| Compound | Space group | Case | Functional | Result |
|---|---|---|---|---|
| CrMo3C2N2 | No. 156 | - | PBEsol | D(E) averaged from about 0.2 eV below to about 0.2 eV above EF 0.363 states/eV per atom; GH 254.7 GPa; E_VRH 622.3 GPa; C11 649.4 GPa; C12 190.5 GPa; C13 214.7 GPa |
| Zr2Sn | No. 62 | (001) face, 18.2 Å film | SG4 | workfunction 3.23 eV |
| AuCu2In4 | No. 12 | (100) face, 3.6 Å film | LDA | workfunction 3.98 eV |
| Ni2SnAs | No. 59 | (001) face, 19.5 Å film | r2SCAN | mean distance to the closest neighbouring atom 2.423 Å; z_max − z_min of the slab's atomic positions 18.33 Å; minimum nearest-neighbour distance 2.311 Å |